Simulation summary

YZrZn4 (space group F-43m), neutral Zn vacancy, 24-atom cell, from the pure elements; r2SCAN+SOC; formation energy 1.7 eV
PdNi3Ga3Al (space group R3), neutral C interstitial, 32-atom cell, from the pure elements; MS1 (remark: doubtful: it includes the strain energy of another functional's geometry); formation energy 3.3 eV
ordered In0.125Ga0.625Al0.25Sb (space group P1), neutral missing aluminum atom (site 1 of 2), 32 atoms per supercell, pure elements as reference; DFT (PBEsol) (remark: doubtful); formation energy 1.7 eV
Sn4Sb3Te (space group Cmmm), neutral Sn vacancy (next to 5 Sb and 1 Te), 32-atom cell, from the pure elements; DFT (r2SCAN); formation energy 0.9 eV
MgPd2Zn (space group I4/mmm), neutral Pd-on-Zn antisite, 32-atom cell, from the pure elements; DFT (r2SCAN); formation energy 0.5 eV
Ca2ZrPbO6 (space group R3), neutral Pb interstitial, 40-atom cell, from the pure elements; DFT-LDA (remark: doubtful: it includes the strain energy of another functional's geometry); formation energy 3.1 eV
hafnium zirconium tantalum silicide (HfZrTaSi6) (space group P2), neutral antisite hafnium on the tantalum sublattice, 36 atoms per supercell, pure elements as reference; hybrid DFT (HSE06) (remark: doubtful: it includes the strain energy of another functional's geometry); formation energy 0.2 eV
In4N3As (space group P3m1), neutral In vacancy (site 3 of 4), 32-atom cell, from the pure elements; hybrid DFT (HSE06) (remark: doubtful: it includes the strain energy of another functional's geometry); formation energy 0.4 eV
Sr3PtSn3 (space group P-1), neutral N interstitial, 28-atom cell, from the pure elements; optB88-vdW (remark: doubtful: it includes the strain energy of another functional's geometry); formation energy -0.3 eV
ordered LaNiGe0.5Si0.5 (space group P4mm), neutral missing nickel atom, 24 atoms per supercell, pure elements as reference; DFT (PBEsol); formation energy 1.5 eV
titanium vanadium chromium nitride (Ti4VCrN6) (space group C2/m), neutral missing titanium atom (site 2 of 2), 24 atoms per supercell, pure elements as reference; DFT-LDA (remark: doubtful: it includes the strain energy of another functional's geometry); formation energy 4.3 eV
calcium lanthanum telluride (CaLa3Te4) (space group Cmmm), neutral missing tellurium atom (next to 1 Ca and 5 La), 32 atoms per supercell, pure elements as reference; DFT (r2SCAN); formation energy 4.4 eV
Cd7HgSe7Te (space group Cm), neutral Se vacancy (site 5 of 7), 32-atom cell, from the pure elements; DFT-LDA (remark: doubtful: it includes the strain energy of another functional's geometry); formation energy 3.3 eV
YAlO2S (space group P4mm), neutral O vacancy, 40-atom cell, from the pure elements; DFT-LDA (remark: doubtful: it includes the strain energy of another functional's geometry); formation energy 6.7 eV
intermetallic W2RhAl5 (space group P4/mmm), neutral missing aluminum atom (next to 6 Al, 2 Rh and 4 W), 32 atoms per supercell, pure elements as reference; PET-OMAD-S (machine-learned potential); formation energy 2.2 eV
intermetallic Hf2Pd9Bi (space group P4/mmm), neutral carbon in an interstitial position, 24 atoms per supercell, pure elements as reference; DFT-LDA (remark: doubtful: it includes the strain energy of another functional's geometry); formation energy 2.5 eV